Simulation summary

## amorphous GeSe2, reaction Se-Se + CH3OH → Se-OCH3 + H-Se of one molecule with one Se-Se bond, at one 2.35 Å bond picked as typical, with the attacked Se bonded to 1 Se and 1 Ge, and the leaving Se to 1 Se and 1 Ge at an angle of 97° to the bond
r2SCAN on r2SCAN+rVV10 geometries results
remark: barely checked against measurements; a learned potential made the glass; probably about 0.2 eV too low, to judge by coupled cluster on molecules
activation barrier ΔE‡ referenced to the molecule's most stable precursor state at the bond: 2.56 eV